Simulation summary

orthorhombic sodium peroxide (Cmce), (111) surface by r2SCAN => E$_{vac}$ − E$_{VBM}$ 2.90 eV